{"compound": "4H-SiC", "space_group": "P63mc", "system": "Cd on Si's site, on the 2b site with 4 C neighbours at a mean 1.89 Å", "method": "DD-RSH-CAM", "nearest-neighbor Cd-C distance (charge state +1) [angstrom]": 2.18, "Cd displacement from the ideal lattice site, charge state +1 [angstrom]": 0.01, "nearest-neighbor Cd-C distance (charge state 0) [angstrom]": 2.11, "Cd displacement from the ideal lattice site, charge state 0 [angstrom]": 0.04, "nearest-neighbor Cd-C distance (charge state -1) [angstrom]": 2.14, "Cd displacement from the ideal lattice site, charge state -1 [angstrom]": 0.04}
{"compound": "carbon", "space_group": "Fd3̄m", "system": "substitutional Cd (Cd_C)", "method": "DFT-HSE06", "nearest-neighbor Cd-C distance (charge state +1) [angstrom]": 1.91, "Cd displacement from the ideal lattice site, charge state +1 [angstrom]": 0.00, "nearest-neighbor Cd-C distance (charge state 0) [angstrom]": 1.89, "Cd displacement from the ideal lattice site, charge state 0 [angstrom]": 0.04, "nearest-neighbor Cd-C distance (charge state -1) [angstrom]": 1.89, "Cd displacement from the ideal lattice site, charge state -1 [angstrom]": 0.03}